Simulation summary

formula; symmetry; system; theory; remark; result; experiment
In7AlAs8; F-43m; -; G0W0 with spin-orbit coupling; -; computed Eg 0.59 eV; -
GaS2Sc4; Cmcm, #63; -; r²SCAN; -; phonon-limited resistivity at 300 K along the most conductive direction (r2SCAN, with any spin-orbit correction) 60.41 micro-ohm cm; -
SrRuO4; I41/a; -; Meep, on r2SCAN with the gap of HSE06; -; "WGP extinction ratio at 248 nm 18.8 dB; WGP transmission T (λ = 248 nm) 52 %"; -
Ag2CuMnO4; P2/m, #10; -; r2SCAN+U; -; "ρ_calc 6.90 g/cm3; energy above the lowest-energy combination of other phases -37 meV/atom"; -
In2SiSe; I-42d; -; r2SCANh; without LO-TO splitting; ω_max(Γ) 363 cm⁻¹; -
Ag2KNbSe4; Ama2, #40; -; HSE; -; computed lowest direct bandgap 2.16 eV; -
CdMgP4Si2; I-4, #82; -; HSE; -; net magnetic moment μ 0.00 μ_B/atom; -
SiTe4Zn2; Pnma, #62; -; r²SCAN; -; ΔEf -0.31 eV atom⁻¹; -
AlAsSZn(01-18) slab; R3m, #160; -; r²SCAN; -; E_surf 0.71 J/m^2; -
Ag4Au3; Immm, #71; -; r²SCAN; -; "modulus of elasticity in shear 30 GPa; elastic modulus 82 GPa"; -
CaHf5O11; Cmcm, #63; -; r²SCAN; -; "modulus of elasticity in shear 65 GPa; elastic modulus 172 GPa"; -
Al2K2O7Sb2; P-3m1, #164; -; r2SCAN0; -; "computed lowest direct bandgap 5.79 eV; ρ_calc 3.69 g/cm3; energy above the lowest-energy combination of other phases -46 meV/atom"; -
Cd4ZnO5; I-4; (132) surface; r²SCAN; -; E_surf 0.95 J/m^2; -
Bi3ScMo2O12; C2/c; (221) surface; r²SCAN; -; E_surf 0.54 J/m^2; -
tiemannite (mercury selenide); -; -; r2SCAN+rVV10; -; bulk elastic modulus 53 GPa; bulk modulus = 50 GPa (zincblende)
spinel cobalt ferrite; -; -; r²SCAN; -; "ρ_calc 5.29 g/cm3; energy above the lowest-energy combination of other phases 47 meV/atom; E_coh 5.15 eV atom⁻¹; density of states at the Fermi energy 0.27 per eV per atom"; density = 5.29 g/cm³ (inverse spinel, 298 K, X-ray density)
ordered Mg0.75Hg0.25Te; P-43m, #215; -; r2SCAN+rVV10, for one domain at 0 K; -; magnitude of the longitudinal piezoelectric coefficient d33 along c 0.0 pC/N; -
Ba2La2Se5; Cmce, #64; -; r²SCAN; -; computed EP at the smallest direct gap 0.21 eV; -
PbPr2Se4(100) slab; I-42d, #122; -; r²SCAN; may be polar; E_surf 0.63 J/m^2; -
CHf6(0001) slab; R-3, #148; -; r²SCAN; -; E_surf 2.04 J/m^2; -
ordered InAs0.25P0.75; Amm2, #38; -; perturbation theory (r2SCAN); -; high-frequency dielectric constant ε∞ used in the AMSET calculation 10.3; -
CsCl-type HgMn; Pm-3m, #221; -; r2SCAN+DMFT at 600 K with a fixed double counting; -; "resistivity change with the assumed scattering rate scaled by 0.1 3 %; paramagnetic PF (DMFT, 600 K) 14.1 μW/(cm K²); κe(600 K) from paramagnetic DMFT 10.7 W m⁻¹ K⁻¹"; -
Al5O6(BO3); Cmc21; -; Boltzmann equation in r2SCAN; -; "relative coherence contribution to the lattice thermal conductivity at 300 K (BTE, r2SCAN) 8.00 %; κL anisotropy (max/min) at 300 K from the r²SCAN phonon BTE 1.69; lowest directional κL at 300 K (r2SCAN, phonon BTE) 6.85 W m⁻¹ K⁻¹; mean phonon Γ/ω at 300 K (r2SCAN BTE) 1.10 %; r2SCAN direction-averaged lattice thermal conductivity κL at 300 K 9.2 W m⁻¹ K⁻¹"; thermal conductivity = 4.96 W/(m K) (ceramic, 298 K, 99% dense)
ClNd2Ni2; P63/mmc, #194; -; r²SCAN; -; "ρ_calc 6.57 g/cm3; energy above the lowest-energy combination of other phases -39 meV/atom; density of states at the Fermi energy 0.87 per eV per atom"; -